Simulation summary

Calculations on Ca₂ZnSi₂ (C2/m, No. 12) with DFT-r2SCAN (remark: metallic, and in good metals electrons carry most of the heat) yield a bulk modulus divided by modulus of rigidity of 1.33, a longitudinal sound velocity of 6.09 km s⁻¹, a sound velocity v_T (shear mode) of 3.73 km s⁻¹, a Debye velocity of 4.12 km s⁻¹, a Debye temperature θ_D of 437 K and a glass limit of κ_lat of 0.96 W/m·K.
With r2SCAN+rVV10, we obtain for C10H8CdCl2I2N2 (P21/c) a nearest-neighbour H–C distance of 1.08 Å, a nearest-neighbour N–C distance of 1.34 Å, a NN C–C separation of 1.39 Å, a nearest-neighbour C–Cl distance of 1.73 Å, a nearest-neighbour N–Cd distance of 2.44 Å and a nearest-neighbour H–I distance of 2.80 Å.
Calculations on Sc4RhZn2Al (R-3m) with DFT-r2SCAN yield a compression modulus of 95 GPa.
Calculations on La₂CoPd (Amm2, No. 38) with DFT-r2SCAN yield a La 5d contribution to N(E_F) in states per eV per La atom of 0.55, a La 4f contribution to N(E_F) in states per eV per La atom of 0.045, a Pd 4d contribution to N(E_F) in states per eV per Pd atom of 0.074 and a Co 3d contribution to N(E_F) in states per eV per Co atom of 0.25.